One H2O molecule in a-MgSiO3 was studied in PBE0-D3(BJ) on r2SCAN+rVV10 geometries (remark: not checked against measurements; a learned potential made the glass; for the intact gas, which may also react with the glass), where its solution energy at the lowest site (from the free gas, negative if bound, median over 5 cells) equals -1.36 eV.
One HF molecule in a-GeO2 was studied in rev-vdW-DF2 on r2SCAN+rVV10 geometries (remark: not checked against measurements; a learned potential made the glass), where its solution energy at the lowest site (from the free gas, negative if bound, median over 5 cells) equals -0.53 eV.
Within r2SCAN on r2SCAN+rVV10 geometries, one triplet O2 molecule in a-ZrSiO4 (remark: not checked against measurements; a learned potential made the glass; the search can miss sites where the gas takes an electron or reacts) is found to have a solution energy at the lowest site (from the free gas, negative if bound, median over 5 cells) of 0.32 eV.
One CH4 molecule in a-GeSe2 was studied in r2SCAN+rVV10 (remark: not checked against measurements; a learned potential made the glass; in some cells counted from a lower form of the glass), where its solution energy at the lowest site (from the free gas, negative if bound, median over 5 cells) equals -0.24 eV and its solution energy at the lowest site with zero-point energy (from the free gas, negative if bound, median over 5 cells) equals -0.20 eV.
Within r2SCAN on r2SCAN+rVV10 geometries, one N2 molecule in a-Ta3N5 (remark: not checked against measurements; a learned potential made the glass; for the intact gas, which may also react with the glass) is found to have a solution energy at the lowest site (from the free gas, negative if bound, median over 5 cells) of 1.57 eV.
One triplet O2 molecule in amorphous As2Se3 was studied in r2SCAN on r2SCAN+rVV10 geometries (remark: not checked against measurements; a learned potential made the glass; the search can miss sites where the gas takes an electron or reacts), where its solution energy at the lowest site (from the free gas, negative if bound, median over 5 cells) equals 0.05 eV.
Within rev-vdW-DF2 on r2SCAN+rVV10 geometries, one N2 molecule in a-TiSi2O6 (remark: not checked against measurements; a learned potential made the glass) is found to have a solution energy at the lowest site (from the free gas, negative if bound, median over 5 cells) of -0.25 eV.